Crystal & System & Method & Remark & Result \\
\hline
amorphous indium-zinc oxide (5:1 In:Zn) & In atom (bonded to 6 O at 2.10 to 2.44 Å), defect-free, melt-quenched sample 4 & HSE06 on r²SCAN geometries & such values missed their lab check, which had only other elements; a learned potential made the glass & quadrupole coupling C_Q of ¹¹⁵In 200 MHz \\
Ag diffusion along the Σ7 (321)[-111] symmetric tilt grain boundary in fcc Rh & - & RPBE & the same calculation in r2SCAN missed its lab check & segregation energy from its most stable site in bulk Rh (negative if bound) -0.29 eV \\
In-Ga-Zn oxide (amorphous, 2:1:3 metal atomic ratio) & Zn atom (bonded to 4 O; 3.25 Å from the defect) at an O vacancy (charge +2; the missing O was bonded to 3 In and 1 Zn; nearest metals In at 2.2 Å, Zn at 2.4 Å, In at 2.4 Å, In at 2.5 Å and Zn at 2.8 Å) & r²SCAN & such values missed their lab check; a learned potential made the glass; the sign means little, as η is near 1 & quadrupole coupling C_Q of ⁶⁷Zn 26.8 MHz; field-gradient asymmetry η 0.99 \\
short-circuited Pt(111)/Hf0.5Zr0.5O2(111)/Pt(111) capacitor with the film in the ferroelectric Pca2_1 phase & 6 cation planes thick, ordered alloy, fcc Pt strained to fit the film, abrupt single-domain model, polarization counted from cubic fluorite, with Ta in place of all the outermost cations and 1/2 O added for each outermost cation at its top interface, polarized away from the top interface, at the interface that the polarization points toward & r²SCAN+rVV10 & not checked against measurements; an electrode reconstructed & distance from the film's outermost cations to the electrode's first plane 2.75 Å; buckling of the electrode's first plane 0.34 Å; Bader charge of the nearer half of the electrode -1.80 e/nm²; mean Bader charge of the film's outermost O -1.23 e; greatest height of the film's O beyond its outermost cations 0.81 Å \\